- monoclinic ZrO₂, Hf_Zr-Ga_Zr associate, charge 0, spin 1/2, about C1 symmetry, nucleus: Zr with 7 O at 2.03 to 2.28 Å, 2.28 Å from the atom with the most spin: PBEsol on HSE06 geometries (remark: a lower, rearranged state exists; the isotropic part lacks core polarization) axial ⁹¹Zr hyperfine coupling b (A∥ = a + 2b) 0.41 MHz